According to r2SCAN shifted to the HSE06 gap, RbMnTiS3 (P-1) has a computed onset above band gap of 0.16 eV, an onset of direct absorption at 10 per μm of 1.94 eV, a direct absorption at 589 nm of 8.0 per μm and an efficiency of an ideal solar cell 0.5 μm thick by direct absorption of 23.0 %.
At the DFT-r2SCAN level, WRhIr2 (Ama2, No. 40) shows a resistivity times mean free path along worst axis of 12.4 ×10⁻¹⁶ Ω m².
At the r2SCAN+rVV10 level, CsK2In3Br6 (C2/m, No. 12) shows a mean Bader basin volume (Cs) of 34.5 Å³, a mean Bader basin volume (K) of 21.2 Å³, a mean Bader basin volume (In) of 30.8 Å³ and a mean Bader basin volume (Br) of 39.0 Å³.
According to DFT-r2SCAN, Sr4PdTi3O12 (P-1, No. 2) has a computed band gap of 1.2 eV.
At the DFT-r2SCAN level, Cu2AuGeSe4 (I-42m, No. 121) shows a mean Bader charge (Cu) of 0.46 e, a mean Bader charge (Au) of 0.07 e, a mean Bader charge (Ge) of 0.94 e and a mean Bader charge (Se) of -0.48 e.
At the r2SCAN+rVV10 level, AgSeO3 (P-1, No. 2) shows a nearest neighbours (Se–O) of 1.71 Å and a nearest neighbours (Ag–O) of 2.14 Å.
At the r2SCAN+rVV10 level, Na3Y3NpSe8 (R-3m) shows a computed least direct gap of 1.58 eV and a computed band gap with spin-orbit coupling of 1.27 eV.
At the DFT-r2SCAN level, orthorhombic lutetium molybdate shows an electrons per atom (filled shells, Lu 5d) of 1.1, a band centre from the valence band top (filled shells, Lu 5d) of -2.39 eV, an electrons per atom (filled shells, Lu 4f) of 14, a band centre from the valence band top (filled shells, Lu 4f) of -1.06 eV, an electrons per atom (filled shells, Mo 4d) of 3.4 and a band centre from the valence band top (filled shells, Mo 4d) of -3.39 eV.
At the r2SCAN+rVV10 level, Sr2GaAlTe5 (Cmc2_1, No. 36) shows an electron effective mass of 0.32 m_e.
According to DFT-r2SCAN, Ba2SmReO6 (Fm-3m) has a states at the Fermi level of 0.40 per eV per atom.
According to DFT-r2SCAN, Y2Ni4RuGa3 (P-4m2, No. 115) has a states at the Fermi level of 0.59 per eV per atom.
At the DFT-r2SCAN level, LaMgRh2 (P4/mmm, No. 123) (remark: metallic, and in good metals electrons carry most of the heat) shows a bulk over shear modulus of 2.71, a longitudinal sound speed of 4.34 km/s, a transverse sound speed of 2.16 km/s, a mean sound speed of 2.42 km/s, a Debye temperature of 272 K and a minimum lattice thermal conductivity of 0.68 W/(m K).
According to DFT-r2SCAN, VW2Mo2 (C2/m) has a shear modulus of 125 GPa, a Young's modulus of 327 GPa, a Poisson ratio of 0.30, a density of 13.3 g/cm³, a hydrostatic bulk modulus of 277 GPa and a universal anisotropy index of 0.19.
According to DFT-r2SCAN, La2IrAuGa (P2_1/m, No. 11) has a bulk modulus of 66 GPa.
At the r2SCAN+rVV10 level, KTlIn2I4 (P2/m, No. 10) shows a mean Bader charge (K) of 0.82 e, a mean Bader charge (Tl) of 0.58 e, a mean Bader charge (In) of 0.64 e and a mean Bader charge (I) of -0.67 e.
At the DFT-r2SCAN level, Ba2MgAg3In4 (P-4m2, No. 115) shows a width of hyperbolic range of 0.00 eV and a mean interband ε2 from 800 to 2500 nm of 29.
According to r2SCAN+rVV10, Nb2NiSeS4 (Cmcm, No. 63) has a quadrupole coupling size (Nb) of 26.3 MHz, a highest NQR line (Nb) of 4.01 MHz, a field gradient Vzz (Se) of 11.4 ×10²¹ V/m² and a field gradient's asymmetry (Se) of 0.54.
According to DFT-r2SCAN, RhPt3 (Pm-3m, No. 221) has a nearest neighbours (Rh–Pt) of 2.77 Å.
According to DFT-r2SCAN, AgMg(SeO3)2 (C2/m, No. 12) has a largest spin moment within a sphere of 0.41 μB.
According to DFT-r2SCAN, Y2NiRh4P3 (P-4m2, No. 115) has a plasma frequency of 2.68 eV, a rms Fermi velocity of 2.82 ×10⁵ m/s, a resistivity times mean free path of 22.1 ×10⁻¹⁶ Ω m², a lowest plasma frequency of 2.15 eV, a highest plasma frequency of 2.91 eV and a resistivity times mean free path along best axis of 19.2 ×10⁻¹⁶ Ω m².
At the DFT-r2SCAN level, Sc3Rh4In (R-3m) shows a mean interband ε2 from 800 to 2500 nm of 50.
According to DFT-r2SCAN, Rb3CaHg2F9 (P-3m1) has a field gradient Vzz (Ca) of -0.059 ×10²¹ V/m², a field gradient's asymmetry (Ca) of 0.00, a quadrupole coupling size (Ca) of 0.058 MHz and a highest NQR line (Ca) of 0.012 MHz.
According to DFT-r2SCAN, Ti2TaSn (Cmcm, No. 63) has a volume of 18 Å³/atom.
According to r2SCAN with spin–orbit coupling, sodium tetrahydridoborate (NaBH4) (Pnma, No. 62) has a valence spin splitting of 0.00 meV, a valence spin splitting coefficient α of 0.00 eV Å, a conduction spin splitting of 0.00 meV and a conduction spin splitting coefficient α of 0.00 eV Å.
At the DFT-HSE06 level, CuMgTi(PO4)3 (R3c) shows a computed band gap of 2.3 eV.
At the DFT-r2SCAN level, BaLaCu2Si2 (P-3m1, No. 164) shows a bulk modulus of 67 GPa.
According to DFT-r2SCAN, LaScP (I4/mmm, No. 139) has a shear modulus of 38.2 GPa, a Young's modulus of 97.3 GPa, a Poisson ratio of 0.27, a density of 5.00 g/cm³, a hydrostatic bulk modulus of 70.7 GPa and a universal anisotropy index of 0.28.
According to DFT-HSE06, CeGaTe2 (P2_1/m, No. 11) has a computed band gap of 1.5 eV.
According to DFT-r2SCAN, Ti2MoSn (Cmcm) has an absorption of a small sphere in water (400 to 700 nm) of 9.9 μm²/μm³ and an absorption of a small sphere in water (700 to 1350 nm) of 3.6 μm²/μm³.
According to DFT-r2SCAN, AuCu3-type YSn3 (Pm-3m) has an interband ε2 (0.5 eV) of 92, an interband ε2 (0.75 eV) of 43, an interband ε2 (1 eV) of 45, an interband ε2 (1.25 eV) of 40, an interband ε2 (1.5 eV) of 33 and an interband ε2 (2 eV) of 24.
According to DFT-HSE06, Pb3Fe2(PO4)4 (P2_1/c, No. 14) has a sizes of the largest moments within atomic spheres (Fe) of 4.11 μB.
At the r2SCAN+U level, Cs2URe3O12 (R-3m, No. 166) shows a sizes of spin moments (with spin-orbit coupling, Re) of 0.30 μB and a net spin moment (with spin-orbit coupling) of 1.98 μB per formula unit.